compound  symmetry  case  method  result
Fe5As  Cmmm  (010) surface, 17.8 Å film  DFT-PBEsol  mean distance to the nearest neighbour 2.426 Å; distance between the film's outermost nuclei 15.97 Å; shortest distance between two atoms 2.416 Å
Y₅Ag (110)  No. 123  thickness t = 7.5 Å  DFT-r2SCAN  mean distance to the nearest neighbour 3.238 Å; distance between the film's outermost nuclei 4.823 Å; shortest distance between two atoms 3.016 Å
In5Bi  R32  (10-10) surface, 9.9 Å film  DFT-r2SCAN  mean distance to the nearest neighbour 3.078 Å; distance between the film's outermost nuclei 8.118 Å; shortest distance between two atoms 3.031 Å
MgCu₃Ga₂ (101̄0)  No. 194  thickness t = 10.8 Å  DFT-r2SCAN  mean distance to the nearest neighbour 2.509 Å; distance between the film's outermost nuclei 9.795 Å; shortest distance between two atoms 2.412 Å
Mg₃Y₃Cu₂Ga (101̄0)  No. 189  thickness t = 12.9 Å  DFT-r2SCAN  mean distance to the nearest neighbour 2.801 Å; distance between the film's outermost nuclei 11.47 Å; shortest distance between two atoms 2.694 Å
PdNi₅ (101̄0)  No. 189  thickness t = 15.1 Å  DFT-PBEsol  mean distance to the nearest neighbour 2.431 Å; distance between the film's outermost nuclei 13.62 Å; shortest distance between two atoms 2.336 Å
Fe2Pd5  C2/c  (001) surface, 3.5 Å film  DFT-PBEsol  mean distance to the nearest neighbour 2.469 Å; distance between the film's outermost nuclei 2.879 Å; shortest distance between two atoms 2.375 Å
Fe3Co3Ni  R3m  (11-20) surface, 3.7 Å film  DFT-PBEsol  mean distance to the nearest neighbour 2.315 Å; distance between the film's outermost nuclei 2.473 Å; shortest distance between two atoms 2.193 Å
Nb₅AlSn₂ (101)  No. 140  thickness t = 11.6 Å  DFT-r2SCAN  mean distance to the nearest neighbour 2.733 Å; distance between the film's outermost nuclei 10.05 Å; shortest distance between two atoms 2.615 Å
La₆ZnIn₅ (100)  No. 65  thickness t = 8.2 Å  DFT-PBEsol  mean distance to the nearest neighbour 3.251 Å; distance between the film's outermost nuclei 5.879 Å; shortest distance between two atoms 3.129 Å
RuIr₄ (100)  No. 87  thickness t = 9.0 Å  DFT-r2SCAN  mean distance to the nearest neighbour 2.624 Å; distance between the film's outermost nuclei 8.150 Å; shortest distance between two atoms 2.591 Å
Sc₅Al₃ (100)  No. 139  thickness t = 4.3 Å  DFT-r2SCAN  mean distance to the nearest neighbour 2.844 Å; distance between the film's outermost nuclei 3.434 Å; shortest distance between two atoms 2.760 Å
BiF3  Pnma  (100) surface, 16.3 Å film  DFT-HSE06  mean distance to the nearest neighbour 2.176 Å; distance between the film's outermost nuclei 15.58 Å; shortest distance between two atoms 2.042 Å
Ni₂AuGa  -  (100)-oriented slab, about 9 Å thick, orientation given in the ordered crystal's axes, with cobalt in place of the outermost nickel  DFT-PBEsol  mean distance to the nearest neighbour 2.444 Å; height between the outermost atoms 8.023 Å; distance from a replaced site to the nearest atom of the rest of the film 2.370 Å
Ba₂SrCa (110)  No. 99  thickness t = 13.5 Å  DFT-r2SCAN  mean distance to the nearest neighbour 4.029 Å; distance between the film's outermost nuclei 10.56 Å; shortest distance between two atoms 3.945 Å
W₂MoVO₈ (010)  No. 65  thickness t = 3.4 Å  DFT-r2SCAN  mean distance to the nearest neighbour 1.941 Å; distance between the film's outermost nuclei 2.549 Å; shortest distance between two atoms 1.910 Å